Calculated properties

We ran r2SCAN+rVV10 on In2Nb3Br9 in C2/m and found that its volume per atom is 28 Å³ per atom. When LiAlS2 in I-42d is calculated with r2SCAN+rVV10, the volume per atom is 20 Å³ per atom.